DFT results

Within WC, W₃Pt (space group #223) (cell parameters taken from V₃Pt) is found to have a calculated electronic band gap of 0.00 eV.
Within GW (G₀W₀@r2SCAN), Bi₃NbO₇ (space group #20) (ε_biax = +0.8% in the (010) plane) is found to have a calculated electronic band gap of 2.95 eV.
Within HSE, Ag₂TiS₃ (space group #9) is found to have a calculated electronic band gap of 1.96 eV.
Within BEEF-vdW, Ti₆Zn₂C (space group #225) is found to have a calculated electronic band gap of 0.00 eV.
C12H12S4 (space group C2/m) (at 4.5 GPa) was studied in HSEsol, where its calculated electronic band gap equals 2.63 eV.
Within HSE, Ag₇Al (space group #225) is found to have a calculated electronic band gap of 0.00 eV.
Mg₄Ir₈Al₃Si (space group #221) was studied in r2SCAN+rVV10, where its calculated electronic band gap equals 0.00 eV.
VAl₁₂ (space group #204) was studied in r²SCAN, where its calculated electronic band gap equals 0.00 eV.
Within HSE, Nb3MoN3 (space group Immm) is found to have a calculated electronic band gap of 0.00 eV.
Within DFT-LDA, Nb₄InGaC₂ (space group #187) is found to have a calculated electronic band gap of 0.00 eV.
Sn₈Pb (space group #139) was studied in HSE, where its calculated electronic band gap equals 0.00 eV.
carbon bisulfide (CS₂) (space group #205) (ε_biax = -1.6% in the (001) plane) was studied in SOGGA11-X, where its calculated electronic band gap equals 6.03 eV.
Ru₆Ag₆CuNi₃ (space group #42) was studied in HSE, where its calculated electronic band gap equals 0.00 eV.
AgAuGa₂Se₄ (space group #82) (uniaxial strain ε = +1.5% along [100]) was studied in r²SCAN, where its calculated electronic band gap equals 0.20 eV.
Within PBE0-1/3+SOC, C₄H₁₁NO₂Te (space group #31) is found to have a calculated electronic band gap of 5.52 eV.
In the lab, BN (phase not stated) shows a band gap of 6.4 eV (300 K, indirect). BN (space group P42/mnm) was studied in GGA-PBEsol, where its calculated electronic band gap equals 4.55 eV.
Within HSEsol, SrIr2Si2 (space group I4/mmm) (+3% uniaxial strain along [100], other dimensions held) is found to have a calculated electronic band gap of 0.00 eV.
Within HSEsol, Cu₃AuSn₆ (space group #166) is found to have a calculated electronic band gap of 0.00 eV.
A 2D sheet of BiSbSeTe₂ was studied in PBEsol+D3(BJ), where its calculated electronic band gap equals 0.84 eV.
Within HSE, AgHg2InSe4 (space group P1) is found to have a calculated electronic band gap of 0.19 eV.
Cd₃Sn₂Se₃TeS (space group #8) was studied in HSE, where its calculated electronic band gap equals 1.52 eV.
Within rVV10, Sr₂InBi₅ (space group #139) (relaxed from Fmmm) is found to have a calculated electronic band gap of 0.00 eV.
Al₅As₃Se₃ (space group #25) (external pressure of 2 GPa) was studied in GGA-PBEsol, where its calculated electronic band gap equals 1.02 eV.
SnPTe₃ (space group #6) (Pm ordered phase, 67% dissimilar pairs) was studied in GGA-PBEsol, where its calculated electronic band gap equals 0.00 eV.